DFT results

At the DFT (r2SCAN) level, tantalum(V) oxide (Ta2O5) [#139] (remark: doubtful: it includes the strain energy of another functional's geometry) shows a total-energy difference E − E_Cmmm of 154.9 meV/atom.